First-principles data

We ran DFT (PBEsol) on a (10-11)-oriented rhombohedral Sn4Ti6Hf surface (space group R-3m) (4.8 Å film) and found that its surface formation energy is 1.64 J/m2.
When the (010) surface of Ta2Nb3Ru (space group Cmmm) (6.8 Å film) is calculated with r2SCAN meta-GGA, the vacuum work function is 4.54 eV.
We ran MEAM (force field) on a (100)-oriented orthorhombic Al2Fe3 surface (space group Fdd2) (4.3 Å film) (remark: doubtful: the cell's symmetry or starting geometry may have kept it from a lower structure) and found that its surface formation energy is 1.58 J/m2.
When a neutral Br monovacancy (site 3 of 3) in orthorhombic ZrIBr2 (space group Amm2) (32-atom cell, from the pure elements) is calculated with HSE06+D3(BJ) (remark: doubtful: it includes the strain energy of another functional's geometry), the defect formation energy is 4.30 eV.
We ran HSE06 hybrid DFT on S replacing O (6-fold site) in orthorhombic BiSr2RbO5 (space group Immm) (1 in 20) (remark: doubtful: it includes the strain energy of another functional's geometry) and found that its substitution energy is 3.66 eV.
We ran r2SCAN meta-GGA on a (111)-oriented film of Pt3Co (about 11 Å thick, with Zn for the outermost Co) and found that its near-Fermi-level density of states (DOS, window half-width ≈ 0.2 eV) is 0.888 states/eV per atom, its spin polarization around the Fermi energy is -16.35 % and its maximum local spin moment is 2.271 μB.
When the (100) surface of WMo2Al8 (space group C2/m) (9.0 Å film) is calculated with BLYP (remark: doubtful: it includes the strain energy of another functional's geometry), the surface formation energy is 1.70 J/m2.
When Br replacing S in orthorhombic SiS2 (1 in 32) is calculated with HSE06+D3, the a is 5.553 Å, the cell parameter along the b axis is 10.16 Å, the length of lattice vector c is 5.559 Å, the ⟨d⟩ from the doped site to its 2 NNs is 2.495 Å and the atomic volume change ΔΩ/Ω_0 is 0.778 %.
When orthorhombic Pd3Ag2Hg4 (space group Fmm2) is calculated with MACE-MPA-0 (machine-learned potential), the transverse elastic wave velocity in the polycrystal is 1.233 km/s and the Debye temperature from elastic constants is 156.2 K.
We ran r2SCAN meta-GGA on a neutral Ni monovacancy in tetragonal NiCoY2B2N2 (space group P-4m2) (32-atom cell) and found that its near-Fermi-level density of states (DOS, window half-width ≈ 0.4 eV) is 0.323 states/eV per atom.
When tetragonal Ru3MoSi2 (space group P4/mmm) is calculated with r2SCAN meta-GGA, the near-Fermi-level density of states (DOS, window half-width ≈ 0.4 eV) is 0.410 states/eV per atom.
We ran DFT (PBEsol) on monoclinic InZnAgSe3 (space group Cm) and found that its incompressibility is 57 GPa.
We ran vdW-DF2 on a (100)-oriented tetragonal GaIn2As2Sb surface (space group I-4m2) (4.3 Å film) (remark: doubtful: it includes the strain energy of another functional's geometry) and found that its surface formation energy is 0.33 J/m2.
When N substituting for O (site 3 of 4) in YScTi2O7 (space group C2) (14.3% N) is calculated with DFT-LDA, the calculated widest DOS gap near the Fermi level E_F is 2.552 eV and the calculated E_LUMO − E_HOMO is 0.000 eV.
When RuPd7Pt (space group Imm2) is calculated with r2SCAN meta-GGA (remark: doubtful: the cells may be in different spin or electronic states, so their differences needn't come from the stated change), the nearest-neighbor distance averaged over all atoms is 2.739 Å, the a is 3.924 Å, the cell parameter along the b axis is 8.304 Å, the length of lattice vector c is 8.311 Å, the average distance between Pt and its 12 nearest neighbours is 2.777 Å and the average distance between Pd and its 12 nearest neighbours is 2.773 Å.
We ran DFT (PBEsol) on Ti replacing vanadium in tetragonal VLiN2 (space group I-42d) (1 in 10) (remark: doubtful) and found that its net spin magnetic moment per cell is 0.388 μB and its maximum local spin moment is 0.021 μB.